transition-state theory on optB88-vdW//r2SCAN+rVV10 gives MoCl5 adsorbed on a full inhibitor layer of acetylacetone (enol) (bound by Hacac → C5H7O2* + ½ H2; 2.4 per nm²), less one molecule per cell, on clean Pt(111) (1.67 nm² cell, gas at 10 Pa) (remark: not checked against measurements; its electronic state is in doubt; with estimated vibrations) a base-10 logarithm of the equilibrium fractional coverage of the intact adsorbate at 400 °C, without reactions of 0.0.

HSE06 (relaxed in HSE06) predicts that fluorine substituting for oxygen in amorphous indium gallium zinc oxide (In:Ga:Zn = 3:1:2) (at an O site originally bonded to Ga at 1.80 Å, In at 2.07 Å, In at 2.24 Å) (remark: a learned potential made the glass; not checked against measurements; one site in one model; the ion has left its site, so it's more like an interstitial near a neutral vacancy) has a (+/-) CTL below the CBM of -0.67 eV.

DD-PBE0 predicts that O vacancy in amorphous In–Ga–O with a cation ratio In:Ga of 1:1 (180-atom sample no. 1) (remark: a learned potential made the glass; not checked against measurements) has a long-range migration barrier from the lowest-energy site, charge state +2 of 1.57 eV.

PBE0-D3(BJ)/SMD//B3LYP-D4 gives Si-O bond breaking by H₂F₃⁻(aq) in SiO₂ modeled as a Si(OSiH₃)F₂-OSiH₃ cluster (3 further explicit waters, etchant at 1 mol/L, an alternative to the lowest path found, associative path) (remark: this method missed its lab check) a largest free energy barrier at 25 °C measured from the reactants or any preceding minimum of 43.7 kJ/mol.

r²SCAN predicts that an O atom (bonded to 1 In, 1 Ga and 2 Zn at 1.84 to 2.47 Å) in reduced-density amorphous InGaZnO₄ (ρ = 5.53 g cm⁻³) (defect-free, quenched sample 2) (remark: such values missed their lab check; a learned potential made the glass) has a NQCC C_Q for ¹⁷O of 3.58 MHz and a quadrupolar asymmetry of 0.70.

r2SCAN ΔSCF gives a substitutional Mg impurity at the Al site in alpha-Al₂O₃ (charge -1, atom: Al with 6 O at 1.89 to 1.93 Å, 2.7 Å from the defect) (remark: such values missed their lab check, which had only other elements) an Al 2p core-level shift relative to the perfect crystal of -0.57 eV, an initial-state Al 2p binding-energy shift with respect to the pristine crystal of -0.57 eV and a screening contribution to the Al 2p binding-energy shift with respect to the pristine crystal of 0.00 eV.

harmonic transition-state theory on r2SCAN+rVV10//rev-vdW-DF2 predicts that the H₂O + I → HI + OH reaction with all species adsorbed on Al/Rh-terminated RhAl(110) (remark: the same calculation in rev-vdW-DF2 missed its lab check on barriers) has a log10 of the forward rate constant in site⁻¹ s⁻¹ at 200 °C and unit coverages of -0.4, a log10 of the forward rate constant in site⁻¹ s⁻¹ at 300 °C and unit coverages of 1.8, a log10 of the forward rate constant in site⁻¹ s⁻¹ at 400 °C and unit coverages of 3.4 and a log10 k_b (s⁻¹ per site, unit coverages) at 300 °C of 12.1.

PBEsol gives rutile TiO2 ((101) film at +0.5% biaxial strain, space group P1) (remark: not checked against measurements; its symmetry isn't settled) a strain-induced energy change ΔE from the zero-stress state of 1.7 meV per formula unit and an average in-plane stress σ_avg (> 0 for tension) of 1.7 GPa.

TASK gives V_Si near SiO₂/4H-SiC on the polar (0001) and (000-1) faces (0.7 Å into the 4H-SiC from interface 1, the Si face, (0001), of 4H-SiC against SiO2, at a site bonded to 3 C + 1 O) (remark: one site in one model; one charge is only metastable; not converged with the cell's size; the same calculation in HSE06 missed its lab check) a (-3/-4) charge transition level above the VBM of 4H-SiC of 3.09 eV.

rev-vdW-DF2 predicts that cyclo[CCHCHCHCHCH] adsorbed on Al-terminated γ-TiAl(110) has a shortest adsorbate-to-substrate C–Al bond distance of 2.10 angstrom and a maximum C–C bond distance in the adsorbate of 1.42 angstrom.

HSE06 on r2SCAN geometries gives an H atom (of a hydroxyl; nearest O at 1.011 and 1.46 Å; its O has Zn at 1.90 Å (which has 4 O), In at 2.10 Å (6 O)) at interstitial H (charge -1; as a hydroxyl; nearest metals Zn at 2.3 Å, Zn at 2.4 Å, In at 2.5 Å, In at 2.7 Å and In at 3.3 Å) in amorphous In-Ga-Zn oxide (In:Ga:Zn = 2:1:2) (remark: such values missed their lab check, which had only other elements; a learned potential made the glass; metals trap two of the electrons, and in HSE06 such forms are almost never as stable as charge +1; includes a lasting rearrangement of the glass) a ²H quadrupolar coupling constant (C_Q) of 0.162 MHz and a quadrupolar asymmetry of 0.06.

RPBE ΔSCF on r2SCAN+rVV10 geometries predicts that an N atom (bonded to H and 2 C) of intact adsorbed imidazole on clean Cu(111) (coverage 1.14 per nm²) (remark: its lab check passed, but had no case like this; the hole is probably overscreened in this small cell; a charge-transfer final state, so the main line may lie higher) has a N 1s BE (vs. E_F, one-point calibration to experiment) of 401.62 eV.

PBEsol + Boltzmann transport with electron-phonon scattering gives SnP [I4mm] (remark: the same calculation in r2SCAN missed its lab check on Hall coefficients for a constant mean free path; so anisotropic that a polycrystal's value can lie far from the mean) an ordinary R_H at 295 K (H ∥ a, low-field limit, negative if electron-like) of -3.18 ×10⁻¹⁰ m³/C, an ordinary weak-field Hall coefficient at 295 K with the field along the c axis (negative for electron-like carriers) of -2.13 ×10⁻¹⁰ m³/C, an ordinary ⟨R_H⟩ (295 K, B → 0, orientation average) of -2.83 ×10⁻¹⁰ m³/C and a 295 K Hall mobility calculated from directional means (phonon scattering only) of 38 cm2/V·s.

r2SCAN+rVV10//rev-vdW-DF2 gives CH₃C-covered Al-terminated Al₃Ta(110) (1.4 nm² cell) (remark: not checked against measurements; the surface itself rearranges; at best metastable in rev-vdW-DF2; lies above a mixture of thinner and denser layers in rev-vdW-DF2) an adsorbate formation energy averaged over the layer, 9.3 nm⁻², with chemical potentials set by CH₄(g) and H₂(g) of 2.90 eV.

r2SCAN-D4/SMD//B3LYP-D4 gives the aqueous Si(OH)₃-SiH₃ + H2O reaction assisted by H₃PO₄ (Si–Si cleavage in a cluster model of silicon) (3 further explicit waters, etchant at 1 mol/L, associative path) (remark: this method missed its lab check; in ωB97M-V/SMD it lies below a neighboring minimum, so is no barrier from that side) a ΔG‡(TS1) vs. separated reactants (Si–O formation, 25 °C) of 64.8 kJ/mol.

ωB97M-V//ωB97X-D3(BJ) gives the gas-phase dissociation Te(iPr)F⁺ → TeF + iPr⁺ (remark: not checked against measurements) a ΔE_diss(0 K) of 1.17 eV.

r2SCAN+rVV10 predicts that Lu- and Nb-codoped o-HfO₂ (Pca2₁), Lu at 12.5% and Nb at 12.5% of the cation sublattice (stress-free, one quasi-random Hf24Lu4Nb4O64 cell) has a V/N_cation of 33.26 Å³ and a d_polar, anion average, referenced to fluorite sites of 0.288 angstrom.

PBEsol ΔSCF on r2SCAN+rVV10 geometries predicts that an O atom (in C4H10AlO4; bonded to C and Al; accepting an H bond from O) of the adsorbed product of the step O-AlMe(OiPr)* + O3 → O-Al(OiPr)(CH2-OOOH)* (earlier: AlMe2(OiPr) monomer binds at O-H and loses Me as CH4) on α-cristobalite SiO2(101) with 4.9 single silanols per nm² (coverage 0.61 per nm²) (remark: its lab check passed, but had no case like this; the product may have lower forms) has a binding energy E_b of the oxygen 1s level with respect to the vacuum level of the surface without adsorbates (calibrated to one measured line) of 537.02 eV and an O 1s CLS relative to the substrate component of -0.92 eV.

LAK on r2SCAN geometries predicts that an O atom (bonded to 1 Ga and 3 Zn; 3.12 Å from the defect) at an O vacancy holding one H (charge -1; as H on metal; the missing O was bonded to 1 In, 1 Ga and 1 Zn; nearest metals Ga at 2.0 Å, In at 2.1 Å, Zn at 2.4 Å, In at 3.2 Å and Zn at 3.5 Å) in a-In–Ga–Zn–O with cation ratio In:Ga:Zn = 1:1:4 (remark: such values missed their lab check; a learned potential made the glass; it may ionize in a larger cell; metals trap two of the electrons, and in HSE06 such forms are almost never as stable as charge +1) has a NQCC C_Q for ¹⁷O of -2.46 MHz.

PBEsol + Boltzmann transport with a constant mean free path predicts that CaNiGe [P4/nmm] (r2SCAN structure) (remark: the same calculation in r2SCAN missed its lab check; so anisotropic that a polycrystal's value can lie far from the mean) has an ordinary R_H at 295 K (H ∥ a, low-field limit, negative if electron-like) of 1.37 ×10⁻¹⁰ m³/C, an ordinary weak-field Hall coefficient at 295 K with the field along the c axis (negative for electron-like carriers) of 1.48 ×10⁻¹⁰ m³/C and an ordinary ⟨R_H⟩ (295 K, B → 0, orientation average) of 1.41 ×10⁻¹⁰ m³/C.

PBEsol gives ZrO₂:Cr (Pca2₁, 18.8% cation-site substitution, 4.69% of O sites vacant for charge balance) (stress-free, one quasi-random Zr26Cr6O61 cell) (remark: not checked against measurements) a unit-cell edge length a of 5.183 angstrom, a b-axis lattice constant of 5.032 angstrom and a cell parameter c of 5.050 angstrom.

r2SCAN+rVV10 predicts that a C atom (bonded to 3 H and N; one of 5 alike) of intact adsorbed HfCp(NMe2)3 on pristine monoclinic ZrO₂(1̄11) (coverage 0.75 per nm²) has a minimum C–H bond length of 1.08 angstrom, a maximum bond distance r_max(C–H) of 1.10 angstrom, an internuclear distance of the carbon-nitrogen bond of 1.47 angstrom and a z − z(top heavy atom of the adsorbate-free surface) of 1.9 angstrom.

r²SCAN gives a free-standing 1.13 nm thick (110) film of Al [Fm-3m] (8 atomic layers, 300 K, current along [1-10]) (remark: not checked against measurements) a width-normalised ballistic conductance for a chemical potential shift of -0.2 eV of 19.6 G₀/nm, a width-normalised ballistic conductance for a chemical potential shift of -0.1 eV of 19.4 G₀/nm, a width-normalised ballistic conductance for a chemical potential shift of +0.1 eV of 19.1 G₀/nm and a width-normalised ballistic conductance for a chemical potential shift of +0.2 eV of 18.6 G₀/nm.

harmonic transition-state theory on r2SCAN+rVV10//rev-vdW-DF2 predicts that the reaction CH2NH2* → CH2NH* + H* on Ru/Si-terminated CsCl-type RuSi(110) (remark: the same calculation in rev-vdW-DF2 missed its lab check on barriers) has a log10(k_1/s⁻¹), forward step, T = 200 °C of 0.1, a log10(k_1/s⁻¹), forward step, T = 300 °C of 2.3, a log10(k_1/s⁻¹), forward step, T = 400 °C of 3.9 and a log10 k_b (s⁻¹ per site, unit coverages) at 300 °C of 3.5.